{"compound": "CaYZn2", "space_group": "P4/mmm", "method": "DFT (r2SCAN)", "interband ε2 (0.5 eV)": 84, "interband ε2 (0.75 eV)": 39, "interband ε2 (1 eV)": 19, "interband ε2 (1.25 eV)": 12, "interband ε2 (1.5 eV)": 10, "interband ε2 (2 eV)": 13}
{"compound": "BaTa₂As₂", "space_group": "I4/mmm, tetragonal", "method": "DFT (r2SCAN)", "interband ε2 (0.5 eV)": 11, "interband ε2 (0.75 eV)": 8.9, "interband ε2 (1 eV)": 9.9, "interband ε2 (1.25 eV)": 8.1, "interband ε2 (1.5 eV)": 9.8, "interband ε2 (2 eV)": 10}
{"compound": "Ni₆RhIr", "space_group": "P-6m2, hexagonal", "method": "DFT (r2SCAN)", "interband ε2 (3 eV)": 14, "interband ε2 (5 eV)": 5.0}
{"compound": "CaCu₂GeSi", "space_group": "I4mm, tetragonal", "method": "DFT (r2SCAN)", "interband ε2 (0.5 eV)": 25, "interband ε2 (0.75 eV)": 22, "interband ε2 (1 eV)": 15, "interband ε2 (1.25 eV)": 11, "interband ε2 (1.5 eV)": 9.0, "interband ε2 (2 eV)": 7.8}
{"compound": "Pd₆Cu₂Au", "space_group": "Fmmm, orthorhombic", "method": "DFT (r2SCAN)", "interband ε2 (3 eV)": 9.5, "interband ε2 (5 eV)": 5.5}
{"compound": "Sc5Bi4Te", "space_group": "I4/m", "method": "r2SCAN+rVV10", "interband ε2 (0.5 eV)": 6.3, "interband ε2 (0.75 eV)": 9.2, "interband ε2 (1 eV)": 11, "interband ε2 (1.25 eV)": 12, "interband ε2 (1.5 eV)": 13, "interband ε2 (2 eV)": 15}
{"compound": "BaPtAl9", "space_group": "P63/mmc", "method": "DFT (r2SCAN)", "interband ε2 (3 eV)": 20, "interband ε2 (5 eV)": 4.4}
{"compound": "Sc₅Rh₄Pt", "space_group": "P4/mmm, tetragonal", "method": "DFT (r2SCAN)", "interband ε2 (3 eV)": 5.9, "interband ε2 (5 eV)": 13}
{"compound": "FeCoGa₂", "space_group": "P4/mmm, tetragonal", "method": "DFT (r2SCAN)", "interband ε2 (3 eV)": 11, "interband ε2 (5 eV)": 12}
{"compound": "ZrTi₂Rh₃", "space_group": "P4/mmm, tetragonal", "method": "DFT (r2SCAN)", "interband ε2 (3 eV)": 19, "interband ε2 (5 eV)": 12}
{"compound": "Ag₄Zn", "space_group": "C2/m, monoclinic", "method": "DFT (r2SCAN)", "interband ε2 (0.5 eV)": 62, "interband ε2 (0.75 eV)": 31, "interband ε2 (1 eV)": 14, "interband ε2 (1.25 eV)": 7.1, "interband ε2 (1.5 eV)": 4.5, "interband ε2 (2 eV)": 2.2}
{"compound": "TmAsSe", "space_group": "Pnma, orthorhombic", "method": "DFT (r2SCAN)", "interband ε2 (3 eV)": 5.7, "interband ε2 (5 eV)": 11}
{"compound": "La₃Rh₂In₃", "space_group": "C2/m, monoclinic", "method": "DFT (r2SCAN)", "interband ε2 (0.5 eV)": 52, "interband ε2 (0.75 eV)": 45, "interband ε2 (1 eV)": 37, "interband ε2 (1.25 eV)": 28, "interband ε2 (1.5 eV)": 23, "interband ε2 (2 eV)": 20}
{"compound": "Cu3Au4Ga2", "space_group": "C2/m", "method": "DFT (r2SCAN)", "interband ε2 (0.5 eV)": 94, "interband ε2 (0.75 eV)": 36, "interband ε2 (1 eV)": 16, "interband ε2 (1.25 eV)": 10, "interband ε2 (1.5 eV)": 8.6, "interband ε2 (2 eV)": 8.9}
{"compound": "Pt7Bi", "space_group": "Fm-3m", "method": "DFT (r2SCAN)", "interband ε2 (0.5 eV)": 158, "interband ε2 (0.75 eV)": 116, "interband ε2 (1 eV)": 62, "interband ε2 (1.25 eV)": 41, "interband ε2 (1.5 eV)": 29, "interband ε2 (2 eV)": 23}
{"compound": "Y₂Ir₂Sn", "space_group": "C2/c, monoclinic", "method": "DFT (r2SCAN)", "interband ε2 (3 eV)": 14, "interband ε2 (5 eV)": 8.0}
{"compound": "HfTaSb", "space_group": "I4/mmm, tetragonal", "method": "DFT (r2SCAN)", "interband ε2 (3 eV)": 14, "interband ε2 (5 eV)": 14}
{"compound": "UFe₃B₂", "space_group": "P6/mmm, hexagonal", "method": "DFT (r2SCAN)", "interband ε2 (3 eV)": 17, "interband ε2 (5 eV)": 8.8}
{"compound": "CoRuGa₂", "space_group": "P4/mmm, tetragonal", "method": "DFT (r2SCAN)", "interband ε2 (3 eV)": 12, "interband ε2 (5 eV)": 7.1}
{"compound": "ScZrAl2", "space_group": "Pmma", "method": "DFT (r2SCAN)", "interband ε2 (0.5 eV)": 54, "interband ε2 (0.75 eV)": 36, "interband ε2 (1 eV)": 27, "interband ε2 (1.25 eV)": 25, "interband ε2 (1.5 eV)": 26, "interband ε2 (2 eV)": 21}
{"compound": "Y₂Pd₃ZnAl₄", "space_group": "P-4m2, tetragonal", "method": "DFT (r2SCAN)", "interband ε2 (0.5 eV)": 86, "interband ε2 (0.75 eV)": 49, "interband ε2 (1 eV)": 31, "interband ε2 (1.25 eV)": 22, "interband ε2 (1.5 eV)": 18, "interband ε2 (2 eV)": 8.1}
{"compound": "CaAg₃Al₂", "space_group": "Cmmm, orthorhombic", "method": "DFT (r2SCAN)", "interband ε2 (3 eV)": 11, "interband ε2 (5 eV)": 5.0}
{"compound": "Ba₂Pd₅Si₄", "space_group": "Cmce, orthorhombic", "method": "DFT (r2SCAN)", "interband ε2 (0.5 eV)": 48, "interband ε2 (0.75 eV)": 27, "interband ε2 (1 eV)": 18, "interband ε2 (1.25 eV)": 16, "interband ε2 (1.5 eV)": 19, "interband ε2 (2 eV)": 12}
{"compound": "Ni₅Pt₂Cu", "space_group": "I4/mmm, tetragonal", "method": "DFT (r2SCAN)", "interband ε2 (0.5 eV)": 101, "interband ε2 (0.75 eV)": 50, "interband ε2 (1 eV)": 44, "interband ε2 (1.25 eV)": 37, "interband ε2 (1.5 eV)": 30, "interband ε2 (2 eV)": 19}